Calculated properties

Formula, Symmetry, Theory, Result
La5Co2Sb, #140, r²SCAN, mean Bader charge on lanthanum atoms 0.99 e; mean Bader charge on cobalt atoms -1.59 e; mean Bader charge on antimony atoms -1.80 e
La2BiNiO6, #14, r2SCAN+U, Bi 6p orbital occupancy per atom 1.2; centroid of the occupied Bi 6p PDOS (EF = 0) -4.99 eV; Ni 3d orbital occupancy per atom 8.2; centroid of the occupied Ni 3d PDOS (EF = 0) -3.44 eV; O 2p orbital occupancy per atom 4.9; centroid of the occupied O 2p PDOS (EF = 0) -3.21 eV